[r²SCAN] Ca2PN3(001) slab (space group Cmce), top layer N, then Ca: surface relaxation Δz of the outer N atoms (relative to the slab center, outward positive) = -0.02 angstrom
[r²SCAN] SrGa3(BO3)4 (space group R32), (01-12) surface, ending in GaB over 2 O: surface relaxation Δz of the outer B atoms (relative to the slab center, outward positive) = 0.11 angstrom, surface relaxation Δz of the outer Ga atoms (relative to the slab center, outward positive) = -0.28 angstrom
[r2SCAN+U] Na2UO2(BO3) (space group Cmcm), (110) surface plane, top layer O, then O: surface relaxation Δz of the outer O atoms (relative to the slab center, outward positive) = -0.25 angstrom
[r²SCAN] chalcopyrite MgSnP2(001) slab, top layer half a plane of P, then MgSn: surface relaxation Δz of the outer P atoms (relative to the slab center, outward positive) = 0.04 angstrom
[r2SCAN+U] Mg2Mn(PO4)2(011) slab (space group P21/c), top layer O, then Mg, O, P and O: surface relaxation Δz of the outer O atoms (relative to the slab center, outward positive) = -0.12 angstrom
[r²SCAN] L21 Co2VSi(111) slab, top layer half a plane of Si, then Co: surface relaxation Δz of the outer Si atoms (relative to the slab center, outward positive) = -0.26 angstrom
[r2SCAN+rVV10] zinc-blende CdSe(110) slab, top layer CdSe, then CdSe: surface relaxation Δz of the outer Cd atoms (relative to the slab center, outward positive) = -0.53 angstrom, surface relaxation Δz of the outer Se atoms (relative to the slab center, outward positive) = 0.20 angstrom
[r²SCAN] ScTiRu2 (space group Fm-3m), (110) surface, ending in ScTiRu2 over ScTiRu2: surface relaxation Δz of the outer Ru atoms (relative to the slab center, outward positive) = -0.09 angstrom, surface relaxation Δz of the outer Sc atoms (relative to the slab center, outward positive) = 0.17 angstrom, surface relaxation Δz of the outer Ti atoms (relative to the slab center, outward positive) = -0.22 angstrom
[r²SCAN] NaAgF4(100) slab (space group I4/mcm), top layer 2 F, then NaAg: surface relaxation Δz of the outer F atoms (relative to the slab center, outward positive) = -0.06 angstrom
[r²SCAN] Ce3Ga4Cl(101) slab (space group I4/mcm), top layer half a plane of Cl, then Ga: surface relaxation Δz of the outer Cl atoms (relative to the slab center, outward positive) = 0.06 angstrom
[r2SCAN+U] AgCuCrF6(11-1) slab (space group C2/c), top layer half a plane of Ag, then F and Cu: surface relaxation Δz of the outer Ag atoms (relative to the slab center, outward positive) = -0.23 angstrom
[r²SCAN] VRhZn (space group P4/nmm), (100) surface, ending in half a plane of VRhZn over VRhZn: surface relaxation Δz of the outer V atoms (relative to the slab center, outward positive) = -0.10 angstrom, surface relaxation Δz of the outer Rh atoms (relative to the slab center, outward positive) = 0.20 angstrom, surface relaxation Δz of the outer Zn atoms (relative to the slab center, outward positive) = -0.03 angstrom
[r²SCAN] Na2Mg2NiH6 (space group Pnma), (101) surface, ending in Na over NaH2: surface relaxation Δz of the outer Na atoms (relative to the slab center, outward positive) = -0.11 angstrom
[r²SCAN] LaPd2Ga2 (space group P4/nmm), (100) surface, ending in LaPd2Ga2 over LaPd2Ga2: surface relaxation Δz of the outer La atoms (relative to the slab center, outward positive) = -0.26 angstrom, surface relaxation Δz of the outer Ga atoms (relative to the slab center, outward positive) = 0.07 angstrom
[r²SCAN] NbNi4P16 (space group C2/c), (001) surface, ending in half a plane of Nb over P: surface relaxation Δz of the outer Nb atoms (relative to the slab center, outward positive) = -0.22 angstrom
[r2SCAN+rVV10] Sr3SnS4(100) slab (space group I4/mmm), top layer Sr3SnS4, then Sr3SnS4: surface relaxation Δz of the outer Sr atoms (relative to the slab center, outward positive) = -0.02 angstrom, surface relaxation Δz of the outer Sn atoms (relative to the slab center, outward positive) = -0.08 angstrom
[r²SCAN] Ca4Ag3Sn (space group R-3m), (0001) surface, ending in half a plane of Ag over Ca, Ag, Ca and Sn: surface relaxation Δz of the outer Ag atoms (relative to the slab center, outward positive) = -0.44 angstrom
[r²SCAN] CaZn2In(001) slab (space group Pmma), top layer In, then Ca: surface relaxation Δz of the outer In atoms (relative to the slab center, outward positive) = 0.01 angstrom
[r²SCAN] barite-type BaBeF4(100) slab, top layer Ba, then F: surface relaxation Δz of the outer Ba atoms (relative to the slab center, outward positive) = -0.29 angstrom
[r²SCAN] SnGe2O6 (space group C2/c), (110) surface, ending in O over O and Sn: surface relaxation Δz of the outer O atoms (relative to the slab center, outward positive) = 0.17 angstrom
[r²SCAN] ScGaO3(11-20) slab (space group P63cm), top layer Ga3O5, then O: surface relaxation Δz of the outer Ga atoms (relative to the slab center, outward positive) = -0.18 angstrom
[r2SCAN+U] Ni2SiO4 olivine(110) slab, top layer half a plane of Ni, then 2 O, SiO, O, Ni, half a plane of Ni and Ni: surface relaxation Δz of the outer Ni atoms (relative to the slab center, outward positive) = -0.19 angstrom
[r2SCAN+rVV10] RbNaS(001) slab (space group P4/nmm), top layer Rb, then S: surface relaxation Δz of the outer Rb atoms (relative to the slab center, outward positive) = -0.01 angstrom
[r2SCAN+rVV10] GeS2 (space group P42/nmc), (001) surface, ending in S over Ge: surface relaxation Δz of the outer S atoms (relative to the slab center, outward positive) = 0.00 angstrom
[r2SCAN+rVV10] Mg3ZnSe4(100) slab (space group P-43m), top layer half a plane of Mg, then 2 Se: surface relaxation Δz of the outer Mg atoms (relative to the slab center, outward positive) = -1.33 angstrom
[r2SCAN+U] CuFeO3 (space group R-3), (10-11) surface, ending in O over Cu, O and Fe: surface relaxation Δz of the outer O atoms (relative to the slab center, outward positive) = -0.24 angstrom
[r²SCAN] YSc4O(021) slab (space group Cmcm), top layer Y, then Sc: surface relaxation Δz of the outer Y atoms (relative to the slab center, outward positive) = 0.28 angstrom
[r²SCAN] antiperovskite Mn3CuN(110) slab, top layer half a plane of Mn, then MnCuN: surface relaxation Δz of the outer Mn atoms (relative to the slab center, outward positive) = -0.36 angstrom
[r2SCAN+U] columbite-type NiV2O6(110) slab, top layer O, then O and NiV: surface relaxation Δz of the outer O atoms (relative to the slab center, outward positive) = -0.57 angstrom
[r²SCAN] ThTi2O6(110) slab (space group C2/c), top layer O, then O and ThTiO: surface relaxation Δz of the outer O atoms (relative to the slab center, outward positive) = 0.02 angstrom
[r2SCAN+U] LaCoSeO6(11-22) slab (space group P312), top layer O, then 2 O: surface relaxation Δz of the outer O atoms (relative to the slab center, outward positive) = -0.17 angstrom
[r²SCAN] LaRh3Si2(110) slab (space group Imma), top layer half a plane of Rh, then Si: surface relaxation Δz of the outer Rh atoms (relative to the slab center, outward positive) = -0.33 angstrom